DFT results

a (100)-oriented O4 Pt1 Sn1 surface in Cmmm (13.1 Å thick layer) was studied in rSCAN, where its ionization energy equals 7.18 eV.
The (010) surface of In3NAsSb in Cm (6.1 Å film) was studied in PBEsol, where its ionization energy equals 4.93 eV.